DFT results

With SevenNet-l3i5 (machine-learned potential), we obtain for TaNO (C2/m) a formation enthalpy of -1.92 eV per atom.
Calculations on orthorhombic CoRu3Cu3 (Imm2) with DFT-r2SCAN yield a formation enthalpy of 0.23 eV per atom.
With MACE-MPA-0 (machine-learned potential), we obtain for rhombohedral ScGa3Al3N7 (R3m) a formation enthalpy of -0.79 eV per atom.
Calculations on rhombohedral MgHfN2 (R-3m) with DFT-r2SCAN (remark: doubtful: it includes the strain energy of another functional's geometry) yield a formation enthalpy of -1.76 eV per atom.
Calculations on In3P2O8 (I-43d) with DFT-r2SCAN yield a formation enthalpy of -2.09 eV per atom.
With DFT-r2SCAN, we obtain for tetragonal Hf2NbC3 (I4/mmm) a formation enthalpy of -1.03 eV per atom.
With SOGGA11, we obtain for orthorhombic Ca3MgAg2Tl6Al3 (F222) (remark: doubtful: it includes the strain energy of another functional's geometry) a formation enthalpy of -0.23 eV per atom.
Calculations on tetragonal ordered InAs0.2Sb0.8 (I-4) with r²SCAN+D4 yield a formation enthalpy of -0.25 eV per atom.
With DFT-r2SCAN, we obtain for CuGa3Ge (P3121) a formation enthalpy of 0.05 eV per atom.
With DFT-PBEsol, we obtain for triclinic Al7P4SbAs2 (P1) a formation enthalpy of -0.45 eV per atom.
Calculations on monoclinic MgZnSiO4 (Cm) with DFT-PBEsol yield a formation enthalpy of -2.33 eV per atom.
In the lab, MgTiO3 (R-3) shows a formation enthalpy of -1572.6 kJ/mol (298.15 K, solution calorimetry). With SevenNet-0 (machine-learned potential), we obtain for LiNbO3-type MgTiO3 (R3c) a formation enthalpy of -2.97 eV per atom.